DFT (r2SCAN) gives monoclinic (P21/c) HfO2 with Mg on 3.12% of the cation sites and Ta on 6.25% of the cation sites (stress-free, one quasi-random Hf29Ta2MgO64 cell) an average clamped static dielectric constant of 18.2, a lowest principal static κ at fixed strain of 14.9, a middle principal static relative permittivity at fixed strain of 18.9 and a highest principal static k value at fixed strain of 20.7.